First-principles data

AuSn(0001) (P6_3/mmc)/SiGe(110) (F-43m) by r2SCAN+rVV10 => shortest distance across 2.36 Å, interface dipole -0.758 eV
Co2FeAl(100) (Fm-3m)/CuAlO2(01-12) (R-3m) by r2SCAN+rVV10 => shortest distance across 1.95 Å, interface dipole 0.404 eV
Tc(10-11) (P6_3/mmc)/InF3(10-14) (R-3c) by r2SCAN+rVV10 => shortest distance across 2.02 Å, interface dipole -1.96 eV
Pt(100) (Fm-3m)/HfO2(111) (P2_1/c), lattice match 2 by r2SCAN+rVV10 => shortest distance across 2.05 Å, interface dipole 0.800 eV
MoB2(10-14) (R-3m)/CaS(100) (Fm-3m) by r2SCAN+rVV10 => shortest distance across 2.59 Å, interface dipole 1.61 eV
Pt(100) (Fm-3m)/YGe3(010) (Cmcm) by r2SCAN+rVV10 => shortest distance across 2.53 Å, contact potential 0.761 eV
Fe(110) (Im-3m)/GaPO4(10-10) (P3_121) by r2SCAN+rVV10 => shortest distance across 2.02 Å, interface dipole 0.845 eV
Fm-3m Pt(110) on Aea2 Si2CN4(100), fit 2 by r2SCAN+rVV10 => shortest distance across 2.04 Å, interface dipole -0.141 eV
FeCo(110) (Pm-3m)/SnO2(100) (P4_2/mnm) by r2SCAN+rVV10 => shortest distance across 1.89 Å, interface dipole -1.08 eV
WC(10-10) (P-6m2)/YGe3(010) (Cmcm) by r2SCAN+rVV10 => shortest distance across 1.96 Å, contact potential 0.612 eV
AlGaN2(010) (Pmc2_1) [wurtzite (10-10)]/SiC(111)B (F-43m) by r2SCAN+rVV10 => shortest distance across 1.63 Å
Zr3AlN(001) (Cmcm)/AlN(10-10) (P6_3mc) by r2SCAN+rVV10 => shortest distance across 1.95 Å, interface dipole 0.313 eV